{"formula": "Hf3Mn2Ag", "sg": "P4/mmm", "case": "at 10 GPa", "xc": "DFT (PBEsol)", "V/N [Å^3/atom]": 16}
{"formula": "RbKGeF6", "sg": "P312, no. 149", "xc": "r2SCAN meta-GGA", "V/N [Å^3/atom]": 19}
{"formula": "La6HfSc2", "sg": "C2/m", "xc": "r²SCAN-L", "electronic density of states near the Fermi level (within about 0.4 eV) [states/eV per atom]": 1.461}
{"formula": "Ni8Zn", "sg": "I4/mmm, no. 139", "xc": "DFT (PBEsol)", "magnetization M [μB/atom]": 0.4}
{"formula": "Fe6RuGe", "sg": "P4/mmm", "xc": "r2SCAN meta-GGA", "magnetization M [μB/atom]": 2.0}
{"formula": "Hf2ZrN2", "sg": "R3m, no. 160", "xc": "r2SCAN meta-GGA", "theoretical E_gap [eV]": 0.0}
{"formula": "La2PbHfO6", "sg": "R3, no. 146", "case": "in the La2PbTiO6 lattice", "xc": "HSE06 hybrid DFT", "avg. NN distance rNN [Å]": 2.156, "avg. NN distance at the Hf site (6 neighbors) [Å]": 2.079}
{"formula": "C6H18BGaO", "sg": "P21/c, no. 14", "case": "at 1 GPa", "xc": "HSE06+D3", "theoretical E_gap [eV]": 7.0}